{"formula": "solid Nb(acac)(OEt)4", "case": "hypothetical P21/c molecular crystal with 4 formula units in the primitive cell, packing taken from the Ta analog", "xc": "rev-vdW-DF2", "mean Nb-O bond length [Å]": 1.993, "shortest intermolecular O-H contact [Å]": 2.45, "shortest intermolecular C-C contact [Å]": 3.42, "shortest intermolecular H-H contact [Å]": 2.32, "shortest intermolecular Nb-C contact [Å]": 4.32}
{"formula": "solid Nb(acac)(OMe)4", "case": "molecular crystal, space group Pbca, 8 formula units per primitive cell, hypothetical packing copied from the Ta analogue", "xc": "rev-vdW-DF2", "mean Nb-O bond length [Å]": 1.992, "shortest intermolecular C-H contact [Å]": 2.63, "shortest intermolecular H-H contact [Å]": 2.15, "shortest intermolecular O-H contact [Å]": 2.54, "shortest intermolecular Nb-C contact [Å]": 4.20}